Calculated properties

At the r2SCAN+rVV10 level, Ca3P4 (Fdd2, orthorhombic) shows a formation energy from the elements of -1.15 eV/atom.
At the r²SCAN level, Fe3Sn7 (Im-3m, cubic) shows a maximum magnetic moment on an individual atom of 2.57 μB, a saturation magnetization of 0.00 T, an absolute spin polarisation at the Fermi level of 0.00 % and an energy by which FM order is favored over the best competing order of -30 meV per magnetic atom.
At the PBEsol+DMFT at 600 K, paramagnetic level, Y2CuO4 (Cmce, orthorhombic) shows a maximum DMFT instantaneous local moment √⟨m_z²⟩ of 0.92 μB and a max. long-lived local moment m_z (DMFT, PM phase) of 0.79 μB.
According to r²SCAN, the Fe13Ge2(1 1 0) surface (P-1, triclinic) has a surface formation energy of 2.12 J/m2.
According to r2SCAN+DMFT at 600 K with a fixed double counting, Fe3NiSi (P213, cubic) has a magnetic-ion share of the DMFT DOS at the gap edge where that share is smaller (0 if gapless or if a wide band sets the gap) of 0.00 % and a DMFT lasting moment m averaged over the Fe sites of 1.37 μB.
According to r²SCAN, Rb2KMg3H9 (P63/mmc, hexagonal) has a net magnetic moment μ of 0.00 μ_B/atom.
According to r²SCAN, Ba6Sc2Ga4O15 (P2/c) has a volumetric mass density of 5.71 g/cc, an energy above the convex hull of competing phases of 3 meV atom⁻¹ and a cohesive energy of the solid of 5.63 eV/atom.
At the r²SCAN level, CaIn2Cl4 (Pbam, orthorhombic) shows a modulus of rigidity of 8 GPa and a modulus of elasticity in tension of 19 GPa.
At the DD-r2SCANH level, orthorhombic MgSiN2 (Pna21, orthorhombic) shows a theoretical band gap of 6.60 eV. When it is measured, the band gap is 5.6 eV (X-ray emission and absorption).
According to a study of an altermagnet's splitting in HSE06 (with r2SCAN+U's k-mesh correction), LaMoO3 (Pnma) (remark: from a coarse k-mesh) has an average altermagnetic spin splitting (HSE06) of 0.011 eV.
At the r²SCAN level, Fe3Ru (P-6m2, hexagonal) (no spin) shows a B_0 of 320 GPa.
According to r2SCAN+rVV10, Cd4Se3S (Pmn21, orthorhombic) has a B_0 of 56 GPa.
At the r²SCAN level, the (001) surface of CaRh5As3 (Cmcm) shows a surface formation energy of 1.23 J/m2.
According to PBEsol+DMFT at 600 K with a fixed double counting, Co3Pt2 (Fdd2) has a magnetic-ion share of the DMFT DOS at the gap edge where that share is smaller (0 if gapless or if a wide band sets the gap) of 0.00 %.
At the r2SCAN+rVV10 level, the InSnF3(1 1 -2) surface (Cm, monoclinic) shows a surface formation energy of 0.23 J/m2.
At the r²SCAN level, SrCu2GeS4 (I-42m, tetragonal) shows a volumetric mass density of 4.23 g/cc, an energy above the convex hull of competing phases of 48 meV atom⁻¹ and a cohesive energy of the solid of 4.06 eV/atom. Measurements on SrCu2GeS4 (trigonal) find a density of 4.12 g/cm³ (calculated from X-ray cell).
At the r2SCAN+DMFT at 600 K with a fixed double counting, paramagnetic level, LuNiC2 (Amm2, orthorhombic) shows a band gap of the paramagnetic state from DMFT of 0.0 eV, a m*/m_DFT from DMFT of 1.07, an electronic specific heat coefficient γ per formula unit from dynamical mean-field theory of 2.3 mJ/(mol K²), a maximum DMFT instantaneous local moment √⟨m_z²⟩ of 1.04 μB and a max. long-lived local moment m_z (DMFT, PM phase) of 0.01 μB.
At the r²SCAN level, the Co2Al(0001) surface (P-3m1, trigonal) shows a surface formation energy of 2.44 J/m2.
At the r²SCAN level, CaAg2GeSe4 (P-42m, tetragonal) shows a formation energy from the elements of -0.66 eV/atom.
At the r2SCAN+U level, Mg8Mn3O11 (R-3m, rhombohedral) shows a formation energy from the elements of -2.74 eV/atom.
According to an independent-particle absorption spectrum (r2SCAN+U, shifted to HSE06's gap), Ca2VO3 (P-3m1, trigonal) (gap: HSE06, wavelength: 589, thickness: 500) has a theoretical offset of the absorption edge above E_g of 0.30 eV, a real part of the complex refractive index at 589 nm of 2.09 and a birefringence at a wavelength of 589 nm of 0.081.
According to r²SCAN, the (10-10) surface of Nb4GaC2 (P63/mmc) has a work function Φ of 4.02 eV.
According to r²SCAN, the Er4CuS3(2 0 1) surface (Cmmm, orthorhombic) has a work function Φ of 2.97 eV.
At the r²SCAN level, α-LiAlH4 (P21/c, monoclinic) shows a modulus of rigidity of 11 GPa and a modulus of elasticity in tension of 26 GPa.